| formula | space group | system | method | surface energy γ [J/m²] |
|---|---|---|---|---|
| (100) Ti$_4$CN surface | I$\bar{4}$m2, No. 119 | slab thickness = 8.3 Å | PBEsol | 2.04 |